Calculated properties

a vacant O site with chlorine introduced, located close to where amorphous Al2O3 meets the (001) face of bixbyite In2O3 (distance from interface 1 into the amorphous Al2O3: 1.9 Å) was studied in HISS (remark: one site in one model; shallow levels aren't counted), where its energetically favoured charge state throughout the energy gap of In2O3 in the bixbyite structure equals 1 e.